{"formula": "Rh2S3", "sg": "Pbcn", "measured": "formation enthalpy = -262.8 kJ/mol (298 K)", "xc": "revTPSS", "heat of formation [eV per atom]": -0.44}
{"formula": "TiCoSn", "sg": "F-43m", "case": "on the r2SCAN structure", "xc": "RPA", "remark": "from hcp Ti, ferromagnetic hcp Co and white Sn", "heat of formation [eV per atom]": -0.32}